DFT results

According to PBEsol, the TiNb$_{2}$Cu (110) surface in P4mm (t$_{film}$ = 4.6 Å) has a computed band gap of 0.00 eV.
At the r²SCAN+rVV10 level, a Ge$_{\mathrm{Al}}$ center (site 2 of 2) in InAlSb$_{2}$ in R3m (1 out of 8) shows a substitution energy of 1.26 eV.
At the HSE06 level, the neutral S vacancy (site 1 of 5) in ReMo₃S₅Se₃ in Cm (24-atom supercell) (remark: doubtful: the cells may differ in a second way, such as a distortion that only some of them made, so their differences needn't come from the stated change) shows a density of states within about 0.4 eV of the Fermi level of 0.236 states/eV per atom.
At the r²SCAN+rVV10 level, a V$_{\mathrm{Ta}}^{0}$ center (next to 12 Mn and 4 Ta) in TaMn$_{3}$ in P3m1 (periodic cell with 36 atoms) (remark: not the ground state; doubtful: the cells may be in different spin or electronic states, so their differences needn't come from the stated change) shows a density of states within about 0.4 eV of the Fermi level of 0.858 states/eV per atom, a spin polarisation near the Fermi level of -15.59 % and a net spin moment of the cell of 30.74 μB.